First-principles data

fourth intermediate in the aqueous cleavage of the Si-N bond of SiF3-NHSiH3 (a cluster model of silicon nitride) by H3PO4, 6 further explicit waters, etchant at 1 mol/L, associative path; at this point: adduct
functional: B3LYP-D4/C-PCM
Si-N bond distance (bond to the leaving group): 1.951 Å

Si-site C complexed with H in the vicinity of the Si(001)–Si3N4 interface, z = 3.8 Å into Si, with z = 0 at interface 1
functional: HISS
remark: one site in one model; shallow levels aren't counted
charge state stable for all Fermi levels in the Si band gap: 1 e

CH3CH(CH3)NCH2 on the Al-terminated (100) surface of NiAl
functional: r2SCAN+rVV10//rev-vdW-DF2
remark: the same calculation in rev-vdW-DF2 missed its lab check on binding energies
harmonic free energy of adsorption at 10 Pa and 200 °C: -1.58 eV
harmonic free energy of adsorption at 10 Pa and 300 °C: -1.29 eV
harmonic free energy of adsorption at 10 Pa and 400 °C: -1.01 eV

reaction Ni(CH2CHCH2)Cp(g) + 3/2 (CH3)3CNH2(g) → Ni(s) + 25/6 CH3CHCH2(g) + 3/2 HCN(g)
functional: CCSD(T) with measured sublimation enthalpies
reaction enthalpy at 298 K: 2.69 eV

sixth transition state in the aqueous cleavage of the Si-N bond of Si(NH2)2(OH)-N(SiH3)2 (a cluster model of silicon nitride) by HF2⁻ with NH4⁺, 3 further explicit waters, etchant at 1 mol/L, its parts already together, associative path; at this point: Si-N breaks
functional: ωB97M-V/SMD//B3LYP-D4
Wiberg bond index of the Si–N bond to the leaving group: 0.10
IAO partial charge of the central Si: 1.88 e
IAO atomic charge on the departing N atom: -1.17 e

aluminum nitride, Zn at the Al position paired with Ge at the Al position, charge +1, spin 1/2, about C1 symmetry, nucleus: N with 3 Al at 1.90 Å and 1 Zn at 2.22 Å, with the most spin
functional: DD-PBE0 on HSE06 geometries
¹⁴N isotropic hyperfine coupling constant: 16.9 MHz
axial part b of the ¹⁴N hyperfine interaction (A∥ = a_iso + 2b): 29.2 MHz
¹⁴N nuclear quadrupole coupling constant: 5.34 MHz
Voronoi spin population of the atom: 0.609 electrons

(111) crystal plane of beta-phase PbF2, as a surface, ligand transfer F* + SiHCl(CH3)2 → Cl* + SiHF(CH3)2, which hands Cl to a top Pb atom (originally bonded to 7 F), A = 1.35 nm² per surface cell
functional: HSE06-D3(BJ)//r2SCAN+rVV10
remark: r2SCAN+rVV10 missed its lab check on barriers; a more strongly bound state lies off this path
effective activation energy E_a,eff (largest uphill climb from any state to a later one, desorption included): 0.63 eV

α-Al2O3 in R-3c, Si on Al's site next to Si on Al's site, charge -2, C3 symmetry, local vibrational mode: the 2nd highest of 2
functional: r2SCAN meta-GGA
remark: its lab check passed, but had no case like this; may lie within the host's longitudinal optical band
Δω_harm (²⁸Si→³⁰Si at defect Si): -5.1 cm^-1

amorphous In-Ga oxide (In:Ga = 1:2), Ga atom (bonded to 5 O; 2.56 Å from the defect) at an O vacancy holding two H (charge +2; as one H on metal and a hydroxyl; the missing O was bonded to 2 In and 1 Ga; nearest metals Ga at 1.9 Å, In at 2.7 Å, Ga at 3.0 Å, Ga at 3.2 Å and In at 3.4 Å)
functional: r2SCAN meta-GGA
remark: not checked against measurements; a learned potential made the glass; without the cell's charged background, about 0.2 eV higher per unit of positive charge; with the core hole its sign may differ
Ga 1s binding energy shift without final-state effects, relative to the Ga average in the defect-free film: 0.08 eV
initial-state chemical shift of the Ga 1s XPS binding energy from the same atom's defect-free value: 0.40 eV

reaction Si3H8* → SiH3SiH2* + SiH3* on Si-terminated PtSi(011) (axes b < a < c) precovered with 15.8 Si per nm², lateral cell area: 1.58 nm²
functional: RPBE//rev-vdW-DF2
remark: the search may have missed a lower arrangement of the layer
apparent activation energy relative to the gas-phase reactant: 1.47 eV

Zn/Nb-substituted BaZrO3 in the perovskite structure (1 Zr-site Zn and 2 Zr-site Nb per 8 f.u.), most stable of the configurations tested, unstressed P4/m structure
functional: r2SCAN+rVV10
remark: not checked against measurements; its symmetry isn't settled
⟨Zr–X⟩ bond length: 2.092 Å
smallest nearest-neighbor distance around Zr: 2.047 Å
ECN of Zr: 6
largest Zr displacement magnitude u_max from ideal positions: 0.00 Å
largest O displacement magnitude u_max from ideal positions: 0.13 Å

2H-WSe2 in P63/mmc, Ta on W's site next to interstitial H, 2H polytype, at the measured lattice, charge 0, C2v symmetry, local vibrational mode: the 3rd highest of 3
functional: HSE06 hybrid DFT
ω_harm: 804 cm^-1

hydroxylated (001) face of monoclinic-phase HfO2 with bridge-bonded OH at an areal density of 7.6 nm⁻², band of the skeletal bend at Si bonded to three C and O (mixed with the rock of CH3 bonded to Si; one mode per cell) at the reacting site after the step O-H* + SiMe3(NMe2) → O-SiMe3* + HNMe2, A_cell = 1.1 nm²
functional: r2SCAN+rVV10
remark: the product may have lower forms; less sure, as it couples to atoms that were held
weight of the assigned motion in the band: 48 %

vanadium nitride in P-6m2, no. 187, Bi at the N position, rich limits from the elemental reference phases or the onset of spontaneous vacancy formation, neglecting secondary compound phases
functional: RPBE on r2SCAN geometries
remark: not checked against measurements
heat of solution of bulk bismuth at the V-rich limit: 11.11 eV
heat of solution of bulk bismuth at the N-rich limit: 13.06 eV

Hf0.5Zr0.5O2/SiO2 on Si(001), Zr atom (bonded to 5 O at 2.00 to 2.37 Å and 1 H at 2.28 Å; bonded to the added H; 4.8 Å into the amorphous Hf0.5Zr0.5O2 from the SiO2/Hf0.5Zr0.5O2 interface nearest the channel's upper face) at interstitial H (charge -1; 4.4 Å into the amorphous Hf0.5Zr0.5O2 from the SiO2/Hf0.5Zr0.5O2 interface nearest the channel's lower face) in a stack
functional: HSE06 ΔSCF
remark: atoms' shifts narrowly missed their lab check; one small model of the interface; includes a wider rearrangement of the stack; without the defect, a final state kept from drawing electrons into an empty level; a final state kept from drawing electrons into an empty level
defect-induced shift in the Zr 3d binding energy of the same atom: -0.39 eV

amorphous In-Zn oxide (In:Zn = 2:1), In atom (with a share of the trapped electrons; neighbours O at 2.08, 2.26, 2.26, 2.35 and 2.49 Å; nearest metal In at 3.02 Å; 2.81 Å from the defect) at interstitial H (charge -1; as a hydroxyl; nearest metals In at 2.6 Å, In at 2.8 Å, In at 2.8 Å, In at 2.8 Å and In at 3.2 Å)
functional: HSE06 on r2SCAN geometries
remark: such values missed their lab check, which had only other elements; a learned potential made the glass; it may ionize in a larger cell; metals trap two of the electrons, and in HSE06 such forms are almost never as stable as charge +1; includes a lasting rearrangement of the glass
¹¹⁵In quadrupolar coupling constant C_Q: -321 MHz
quadrupolar asymmetry parameter η_Q: 0.09

2×1 reconstructed Si0.5Ge0.5(100) surface, each dimer atom bearing one H, with O added at a density of 6.5 per square nanometre, recoil ejection of SiO from the surface, kick along the outward normal to the group SiO as a whole with ligands that it shared with its neighbours, which has 2 Si-Si, 1 Si-Ge and 1 O-Si bonds to the surface and whose Si lies 3.56 Å below the highest atom, 1.22 nm² cell at 0 K, one trajectory after a recoil of 11.18 eV
functional: r2SCAN molecular dynamics
sphere-integrated magnetic moment on the SiO fragment after 7.82 fs: 0.00 Bohr magnetons
sphere-integrated magnetic moment on the SiO fragment after 16.11 fs: 0.00 Bohr magnetons
sphere-integrated magnetic moment on the SiO fragment after 26.53 fs: 0.00 Bohr magnetons
sphere-integrated magnetic moment on the SiO fragment after 40.03 fs: 0.07 Bohr magnetons
sphere-integrated magnetic moment on the SiO fragment after 55.03 fs: 0.10 Bohr magnetons
sphere-integrated magnetic moment on the SiO fragment after 71.53 fs: 0.00 Bohr magnetons

ordered Hf0.5Zr0.5O2 in Pc, no. 7, W at the Hf position paired with Mg at the Hf position, polar orthorhombic phase, Hf and Zr in alternate (001) planes, charge +1, spin 1/2, about C1 symmetry, nucleus: Zr with 7 O at 2.02 to 2.28 Å, 2.28 Å from the atom with the most spin
functional: HSE06 hybrid DFT
remark: the isotropic part is numerically unsure by about 3 MHz; the isotropic part lacks core polarization
zirconium-91 principal hyperfine coupling (smallest in magnitude): 9.69 MHz
intermediate-magnitude principal value of the ⁹¹Zr hyperfine tensor: 10.5 MHz
largest-magnitude principal value of the ⁹¹Zr hyperfine tensor: 10.8 MHz

CH2N* → CH2* + N* on Al/Cu-terminated θ-CuAl2(101)
functional: rev-vdW-DF2
r(C···N) of the scissile bond in the transition structure: 2.19 Å
magnitude of the TS imaginary frequency with the slab atoms held fixed: 481 cm^-1
net charge on the adsorbate at the saddle point (Bader partitioning): -2.69 e
ZPVE correction to the forward barrier height: -0.12 eV

HF-induced splitting of the Si–N bond in a water-solvated silicon nitride cluster (SiF3-N(SiH3)2), 1 explicit waters beyond the reactants, c(etchant) = 1 mol/L, associative
functional: LC-ωPBE-D3(BJ)/SMD//B3LYP-D4
remark: this method missed its lab check; the change with temperature is unreliable; ωB97M-V's Si-N barriers are far below those from measured etch rates
log₁₀(k_TST/s⁻¹) per bond (80 °C, [etchant] = 1 M): 2.1

4H-silicon carbide, P at the C position paired with Mg at the Si position, 4H polytype, charge +1, spin 1, on the quasi-cubic site of C and the quasi-cubic site of Si, about Cs symmetry, nucleus: Si with 4 C at 1.85 to 1.88 Å, 1.85 Å from the atom with the most spin, mean of 2 alike, the lower in isotropic coupling's size of 2 such
functional: DD-PBE0 on HSE06 geometries
remark: the isotropic part lacks core polarization
Fermi-contact hyperfine coupling a for silicon-29: 13.0 MHz
²⁹Si anisotropic hyperfine parameter b (with A∥ = a + 2b): -0.15 MHz

H3O⁺-promoted hydrolysis in water of the Ge-O bond in GeF3-OSi(OH)3, a cluster model of germanium silicate, explicit solvation by 3 further H2O, 1 mol dm⁻³ etchant, by an associative mechanism
functional: ωB97M-V/SMD//B3LYP-D4
remark: this method missed its lab check
electronic complexation energy (reactant complex minus separated reactants): -41.0 kJ mol⁻¹
E_elec rel. to isolated reactants (TS1, Ge-O formation/H transfer): -33.8 kJ mol⁻¹
ΔE_elec of the first intermediate (adduct) vs. separated reactants: -73.1 kJ mol⁻¹
TS2 electronic energy referenced to the free reactants (Ge-O bond-forming step): -60.3 kJ mol⁻¹
electronic energy ΔE of intermediate 2 (adduct) referenced to the free reactants: -96.3 kJ mol⁻¹
electronic energy of the third transition state (hydrogen transfer) with respect to the separated reactants: -79.8 kJ mol⁻¹

rutile germanium dioxide, N at the O position, total magnetization (μB): 0 for q = +5, 1 for q = +4, metastable minimum for q = +4
functional: r2SCAN meta-GGA
remark: it has rearranged away from the named sites; the same atoms are lower as another defect; an unsure charge correction; from an extrapolated curve; such barriers missed their lab check, and real ones can be far lower
classical activation energy for electron capture at charge +5, from the CC diagram: 0.02 eV
Marcus barrier for electron capture in charge state +5: 0.00 eV
ΔE_b for h⁺ capture (Marcus), initial charge state +4: 0.01 eV

hydroxylated α-cristobalite SiO2(101) (single silanols, 4.9 OH/nm²), band of the bend of OH bonded to Si (mixed with the motion of the slab's own bonds; the lower in wavenumber of 2 such; one mode per cell) at the reacting site before the step O-SiH2I* + H2O → O-SiH2(OH)* + HI (earlier: SiH2I2 binds at O-H and loses I as HI), A_cell = 1.6 nm²
functional: r2SCAN+rVV10
remark: not checked against measurements; less sure, as it couples to atoms that were held
IR intensity per cell with the field normal to the surface: 4.9 km/mol

amorphous 1:3:6 indium-gallium-zinc oxide, O atom (bonded to 2 Ga and 1 Zn; 3.94 Å from the defect) at interstitial H (charge +1; as a hydroxyl; nearest metals Ga at 2.4 Å, Ga at 2.5 Å, Zn at 2.6 Å, Zn at 2.7 Å and Ga at 2.9 Å)
functional: LAK on r2SCAN geometries
remark: such values missed their lab check; a learned potential made the glass
electric quadrupole coupling constant C_Q of the O-17 nucleus: 4.79 MHz

gaseous Hf(MeCp)Me(OMe), name: methoxo(methyl)(methylcyclopentadienyl)hafnium
functional: binary-encounter-Bethe (BEB) theory on G0W0 levels//ωB97X-D3(BJ)
remark: not checked against measurements
total ionization cross section at an incident electron energy of 50 eV: 28.0 Å²
total ionization cross section at an incident electron energy of 70 eV: 29.1 Å²
total ionization cross section at an incident electron energy of 100 eV: 28.0 Å²
total ionization cross section at an incident electron energy of 200 eV: 22.0 Å²
total ionization cross section at an incident electron energy of 500 eV: 12.8 Å²
total ionization cross section at an incident electron energy of 1000 eV: 7.74 Å²

rutile tin dioxide, Zn at the Sn position paired with N at the O position, lowest formation energy configuration for each q
functional: DD-r2SCAN
remark: not checked against measurements
P_min (q = +3, E_F at VBM), lowest principal value of the elastic dipole tensor P_ij (P > 0 for expansion): 1.2 eV
intermediate principal double-force moment of the defect (elastic dipole, positive = expansive), charge +3, Fermi level at the top of the valence band: 11.8 eV
P_max(q = +3, E_F = E_VBM), largest eigenvalue of the elastic dipole tensor (positive = expansion): 19.1 eV

hydroxylated (010) surface of β-Ga2O3, with terminal and bridging OH at 5.8 and 5.8 nm⁻² respectively, etch step *Ga + *OH + HF(g) + H2O(g) → *Ga-F + H2O(g) + H2O(g) (HF turning OH into H2O, with H2O as the proton's relay), 1.37 nm² slab model
functional: r2SCAN+rVV10
remark: not checked against measurements; a barrierless path may exist; a higher saddle may lie on the way; the saddle covers only a later part of the step; the saddle covers only part of the step
reverse activation energy relative to the adsorbed products: 0.14 eV

monoclinic ZrO2 in P21/c, La on Zr's site next to Ti on Zr's site, charge -2, spin 1/2, about C1 symmetry, nucleus: Zr with 7 O at 2.06 to 2.23 Å, 3.27 Å from the atom with the most spin
functional: HSE06 hybrid DFT
remark: hardly checked against measurements for such a metal; the isotropic part is numerically unsure by about 3 MHz; the isotropic part lacks core polarization
zirconium-91 principal hyperfine coupling (smallest in magnitude): -2.51 MHz
intermediate-magnitude principal value of the ⁹¹Zr hyperfine tensor: -2.78 MHz
largest-magnitude principal value of the ⁹¹Zr hyperfine tensor: -3.63 MHz

bare, unpassivated (110) In0.5Ga0.5As, Ga atom (in C2H6Ga; bonded to 2 C, and to As of the surface) of reacted GaMe3 (split into C2H6Ga (on As) and CH3 (on Ga)), adsorbate coverage of 0.69 per nm²
functional: HSE06 ΔSCF on r2SCAN+rVV10 geometries
remark: its lab check passed, but had no case like this; the alloy is an ordered stand-in; its calibration, in a metal, may not carry over; other products may be lower
BE(Ga 2p3/2) relative to E_vac of the surface prior to adsorption (single-line experimental calibration): 1122.31 eV

amorphous In-Ga-Zn oxide (In:Ga:Zn = 3:1:1), 42 In atoms, defect-free, quenched sample 6
functional: r2SCAN with semicore states
remark: such values missed their lab check, which had only other elements; a learned potential made the glass
mean absolute C_Q(¹¹⁵In) (all sites): 223 MHz
site-averaged magnitude of the ¹¹⁵In NMR quadrupolar coupling C_Q (18 sites with 5 O in the first coordination shell): 257 MHz
site-averaged magnitude of the ¹¹⁵In NMR quadrupolar coupling C_Q (23 sites with 6 O in the first coordination shell): 193 MHz

wet-etch reaction in which HF in water breaks the Si-Si bond of silicon modeled as a SiF3-SiH2F cluster, explicit solvation by 3 further H2O, 1 mol dm⁻³ etchant, by an associative mechanism
functional: DLPNO-CCSD(T)/CBS//B3LYP-D4 plus ωB97M-V/SMD solvation
remark: this method missed its lab check
Gibbs energy change ΔG for forming the prereaction complex from the separated reactants at 25 °C: 13.0 kJ mol⁻¹
Gibbs energy of the first transition state relative to the separated reactants (Si-F forms, Si-O forms and H transfer, 25 °C): 49.8 kJ/mol
ΔG of the adduct intermediate with respect to the separate reactants at 25 °C: 35.7 kJ mol⁻¹
ΔG‡ measured from the separated reactants at 25 °C (TS2: Si–Si scission and H transfer): 111.3 kJ mol⁻¹
relative Gibbs energy of the post-reaction complex (25 °C, separated reactants as zero): -122.8 kJ mol⁻¹